DFT results

Task: estimate the RPBE//rev-vdW-DF2 result for the reaction SiH3CH2CHCH2* → CH2CHCH2* + SiH3* on Co/Si-terminated CoSi2(110) (remark: not checked against measurements).
Answer: reaction energy with each species adsorbed separately -0.23 eV